Calculated properties

ωB97X-D3(BJ) predicts that gaseous SOCl⁺ (singlet, cation of: chlorooxosulfur) has a Hirshfeld charge on the S atom of 0.73 e, a Hirshfeld charge on the O atom of -0.03 e and a Hirshfeld charge on the Cl atom of 0.29 e.
ωB97X-D3(BJ) predicts that gaseous SO2H2⁺ (doublet, cation of: dihydridodioxosulfur) (remark: the ion is at best metastable) has a Hirshfeld charge on the S atom of 0.68 e, a least positive Hirshfeld charge on one O atom of -0.14 e, a most positive Hirshfeld charge on one O atom of 0.07 e, a Hirshfeld charge on each H atom of 0.19 e, a Hirshfeld spin population on the S atom of 0.09 and a lowest Hirshfeld spin population on one O atom of -0.01.